Computed values

We ran r2SCAN+rVV10 on rhombohedral potassium lead beryllium bromide K₂PbBeBr₆ [R3, No. 146] and found that its volume is 35.6 Å³ per atom.

We ran DFT-r2SCAN on cubic intermetallic Ru₂ZrAl [Fm3̄m, No. 225] and found that its mean Bader charge (Ru) is -1.60 e, its mean Bader charge (Zr) is 1.56 e and its mean Bader charge (Al) is 1.64 e.

When orthorhombic titanium iron nitride Ti₄FeN₂ [Cmcm, No. 63] is calculated with DFT-r2SCAN, the mean interband ε2 from 800 to 2500 nm is 31.

When tetragonal intermetallic BaSrCa₂Au [P4/mmm, No. 123] is calculated with DFT-r2SCAN, the plasma frequency is 2.72 eV, the rms Fermi velocity is 4.09 ×10⁵ m/s, the resistivity times mean free path is 28.7 ×10⁻¹⁶ Ω m², the lowest plasma frequency is 2.71 eV, the highest plasma frequency is 2.74 eV and the resistivity times mean free path along best axis is 28.1 ×10⁻¹⁶ Ω m².

We ran DFT-r2SCAN on tetragonal yttrium diselenide [P4/nmm, No. 129] and found that its interband ε2 (3 eV) is 2.2 and its interband ε2 (5 eV) is 13.

We ran r2SCAN+rVV10 on RbNaAu2Se2 [Amm2] and found that its volume is 28.6 Å³ per atom.

We ran DFT-r2SCAN on monoclinic calcium zinc arsenide Ca₂Zn₂As₃ [C2/m, No. 12] and found that its formation energy is -0.94 eV per atom.

We ran r2SCAN+rVV10 on triclinic C₁₆H₈Cl₃Cu₂N₄S₄Se₄ [P1̄, No. 2] and found that its elastic constant (C45) is 0.4 GPa, its elastic constant (C46) is -1.8 GPa and its elastic constant (C56) is 0.4 GPa.

When triclinic Cs₂UCl₄F₂ [P1̄, No. 2] is calculated with r2SCAN+U, the nearest neighbours (U–F) is 2.09 Å, the nearest neighbours (U–Cl) is 2.69 Å and the nearest neighbours (Cs–F) is 3.11 Å.

When rhombohedral intermetallic K₄HgBi₂ [R3̄m, No. 166] is calculated with r2SCAN+rVV10, the electron density of states mass is 0.22 m_e, the effective density of conduction states at 300 K is 2.6e+18 per cm³, the distance to the next conduction band is 1.66 eV, the hole mass is 2.6 m_e, the hole density of states mass is 9.0 m_e and the effective density of valence states at 300 K is 6.7e+20 per cm³.

We ran DFT-r2SCAN on tetragonal intermetallic Ti₂FeCo [P4/mmm, No. 123] and found that its colour CIELAB (L*) is 77, its colour CIELAB (a*) is 2, its colour CIELAB (b*) is 1 and its colour CIELAB (C*) is 2.

We ran DFT-r2SCAN on CaTi2N3 [Immm] and found that its mean Bader charge (Ca) is 1.46 e, its mean Bader charge (Ti) is 1.89 e and its mean Bader charge (N) is -1.75 e.

We ran r2SCAN+U on monoclinic yttrium vanadium oxide YVO₃ [C2/c, No. 15] and found that its elastic constant (C11) is 268 GPa, its elastic constant (C12) is 114 GPa, its elastic constant (C13) is 139 GPa, its elastic constant (C22) is 287 GPa, its elastic constant (C23) is 158 GPa and its elastic constant (C33) is 295 GPa.

We ran DFT-r2SCAN on tetragonal intermetallic HfRhPtIn [I4̄m2, No. 119] and found that its unscreened plasma energy of free electrons is 2.30 eV, its least unscreened plasma energy over polarisations is 1.93 eV, its lowest plasmon is 14.03 eV, its sunlight absorbed by an opaque piece is 47 %, its daylight through a 10 nm film is 17 % and its width of hyperbolic range is 0.00 eV.

We ran DFT-r2SCAN on trigonal zinc fluorogermanate [P3̄1c, No. 163] and found that its nearest neighbours (Ge–F) is 1.80 Å and its nearest neighbours (Zn–F) is 2.03 Å.

When monoclinic lead gallium bromide PbGa₂Br₈ [C2/m, No. 12] is calculated with r2SCAN+rVV10, the distance to the next valence band is 0.06 eV.